## bare Al(111), surface Al atom (bonded to 3 Al, and to O, C and W of the adsorbate; 0.9 Å above the adsorbate-free surface's top heavy atom) beside reacted W(CO)6 (split into C6O5W (on Al) and O (on Al)), coverage 0.91 per nm²
r²SCAN+rVV10 results
remark: other products may be lower
shortest Al–Al bond length: 2.80 Å
upper end of the Al–Al bond-length range: 3.00 Å
length of the Al-O bond to the adsorbed species: 1.82 Å
length of the Al-C bond to the adsorbed species: 1.93 Å
length of the Al-W bond to the adsorbed species: 2.77 Å